DFT results

- amorphous SiO2 surface with an OH density of 4.1 nm⁻², RuO4 adsorbed on a full inhibitor layer of 2,2,6,6-tetramethyl-3,5-heptanedione (enol) (bound by Hthd + OH* → C11H19O2* + H2O; 1.4 per nm²), 1.45 nm² cell, gas at 10 Pa: transition-state theory on optB88-vdW//r2SCAN+rVV10 (remark: not checked against measurements; one patch of a glass that a learned potential made; the reference layer relaxed to a lower form; the slab has a lower form; with estimated vibrations) log10(equilibrium coverage) of the molecularly adsorbed species at 250 °C, as a fraction of sites and with reactions neglected -7.0
- amorphous HfO2 with 6.7 OH per nm², bis(ethylcyclopentadienyl)ruthenium adsorbed on a full inhibitor layer of bis(dimethylamino)dimethylsilane (bound by SiMe2(NMe2)2 + H* → SiC4H12N* + C2H7N; 1.7 per nm²), 1.19 nm² cell, gas at 10 Pa: transition-state theory on ωB97M-V//r2SCAN+rVV10 (remark: not checked against measurements; one patch of a glass that a learned potential made; with estimated vibrations) log10(equilibrium coverage) of the molecularly adsorbed species at 250 °C, as a fraction of sites and with reactions neglected -6.3
- a-Si3N4 with 4.3 NH2/nm² and 4.3 NH/nm², HfCl4 adsorbed on a full inhibitor layer of HCOOH (bound by HCOOH + NH2* → CHO2* + NH3; 4.3 per nm²), 1.16 nm² cell, gas at 10 Pa: transition-state theory on r2SCAN+rVV10 (remark: not checked against measurements; one patch of a glass that a learned potential made; the slab has a lower form; with estimated vibrations) log10(equilibrium coverage) of the molecularly adsorbed species at 250 °C, as a fraction of sites and with reactions neglected 0.0
- bare W(110), MoCl5 adsorbed on a full inhibitor layer of butylamine (bound by BuNH2 → C4H10N* + ½ H2; 6.1 per nm²), less one molecule per cell,, 1.48 nm² cell, gas at 10 Pa: transition-state theory on rev-vdW-DF2//r2SCAN+rVV10 (remark: not checked against measurements; it binds more strongly between the inhibitors; the adsorbed precursor is ionized, so this holds only at about one per cell; with estimated vibrations) log10(equilibrium coverage) of the molecularly adsorbed species at 400 °C, as a fraction of sites and with reactions neglected -2.8
- bare TiN(100), bis(tert-butylimido)bis(dimethylamido)molybdenum adsorbed on a full inhibitor layer of bis(dimethylamino)dimethylsilane (bound by SiMe2(NMe2)2 → SiC4H12N* + C2H6N*; 1.1 per nm²), 1.78 nm² cell, gas at 10 Pa: transition-state theory on rev-vdW-DF2//r2SCAN+rVV10 (remark: not checked against measurements; with estimated vibrations) log10(equilibrium coverage) of the molecularly adsorbed species at 250 °C, as a fraction of sites and with reactions neglected -9.9
- bare (0001) face of ruthenium, dicarbonyl(cyclopentadienyl)cobalt adsorbed on a full inhibitor layer of acetylacetone (enol) (bound by Hacac → C5H7O2* + ½ H2; 2.5 per nm²), 1.57 nm² cell, gas at 10 Pa: transition-state theory on r2SCAN+rVV10 (remark: not checked against measurements; it binds more strongly between the inhibitors; rates may be too high at low temperature; with estimated vibrations) log10(equilibrium coverage) of the molecularly adsorbed species at 250 °C, as a fraction of sites and with reactions neglected -6.8
- bare (111) face of copper, MoO2Cl2 adsorbed on a full inhibitor layer of butylphosphonic acid (bound by BuPO3H2 → PC4H10O3* + ½ H2; 5.4 per nm²), less one molecule per cell,, 1.48 nm² cell, gas at 10 Pa: transition-state theory on rev-vdW-DF2//r2SCAN+rVV10 (remark: not checked against measurements; the reference layer relaxed to a lower form; with estimated vibrations) log10(equilibrium coverage) of the molecularly adsorbed species at 400 °C, as a fraction of sites and with reactions neglected -10.7
- wurtzite CoO(0001) with 5.7 bridging OH per nm² (a model of cobalt's native oxide), tricarbonyl(trimethylenemethane)ruthenium adsorbed on a full inhibitor layer of acetylacetone (enol) (bound by Hacac + OH* → C5H7O2* + H2O; 2.8 per nm²), less one molecule per cell,, 1.40 nm² cell, gas at 10 Pa: transition-state theory on r2SCAN+rVV10 (remark: not checked against measurements; with estimated vibrations) log10(equilibrium coverage) of the molecularly adsorbed species at 250 °C, as a fraction of sites and with reactions neglected -7.7
- amorphous Al2O3 with 7.2 OH per nm², Mo(CO)6 adsorbed on a full inhibitor layer of butylphosphonic acid (bound by BuPO3H2 + OH* → PC4H10O3* + H2O; 5.4 per nm²), 1.11 nm² cell, gas at 10 Pa: transition-state theory on ωB97M-V//r2SCAN+rVV10 (remark: not checked against measurements; one patch of a glass that a learned potential made; the reference layer relaxed to a lower form; the slab has a lower form; with estimated vibrations) log10(equilibrium coverage) of the molecularly adsorbed species at 250 °C, as a fraction of sites and with reactions neglected -8.4